Calculated properties

DyNiGe2 (Cmcm, orthorhombic), (131) slab | RPBE (remark: on (131), next to Ni) | RPBE activation energy for H2 dissociation from the gas phase: 0.25 eV | dissociation barrier of adsorbed H2 (RPBE): 0.36 eV | RPBE transition-state energy for H2 dissociation: 0.25 eV